crystal; symmetry; case; method; average DOS within approximately ±0.4 eV of the Fermi level [states/eV per atom]
Hf3Ta2S3Se7; P3m1; F substituting for S (site 2 of 3), 1 in 9; rVV10; 0.395
ordered Hf₀.₈Zr₀.₂S₁.₆Te₀.₄; P3m1; As-for-S substitution (As_S) (site 2 of 8), 1/24 substitution; rev-vdW-DF2; 0.221